HgSnAsBi (space group R3m) was studied in PBE, where its crystal density equals 7.106 g/cm^3, its mean nearest-neighbor separation equals 2.766 Å, its a equals 4.583 Å, its unit-cell edge length c equals 23.24 Å and its avg. NN distance at the Sn site (4 neighbors) equals 2.848 Å.
zinc-blende ZnSe (space group F-43m) was studied in PBEsol+D3, where its calculated E<sub>gap</sub> equals 1.1 eV. As measured, it has a band gap of 2.7 eV (p-type).